DFT results

According to r2SCAN+rVV10, BeZnSb2 (P42/mmc) has a V/N of 27 Å³ per atom.
At the DFT-PBEsol level, Nb3Fe2Pd (Fd-3m) shows a V/N of 15 Å³ per atom.
According to DFT-r2SCAN, Sc2AlN3 (P-3m1) has a V/N of 10 Å³ per atom.
At the DFT-r2SCAN level, Ag4Cu5O10 (C2/m) shows a V/N of 12 Å³ per atom.